According to LAK on r2SCAN geometries, a Zn atom (neighbours O at 1.87, 1.88 and 1.90 Å; nearest metal Ga at 2.83 Å; 2.78 Å from the defect) at an O vacancy holding one H (charge 0; as H on metal; the missing O was bonded to 2 Ga and 1 Zn; nearest metals Ga at 2.1 Å, Ga at 2.5 Å, Zn at 2.7 Å, Ga at 3.4 Å and In at 3.4 Å) in amorphous InGaZnO4 with a low mass density of 5.24 g cm⁻³ (remark: a learned potential made the glass; this form is never the stable one in HSE06) has a net s spin on the atom (in its PAW sphere) of -0.002 electrons, a net p spin on the atom (in its PAW sphere) of -0.002 electrons and a net d spin on the atom (in its PAW sphere) of 0.002 electrons.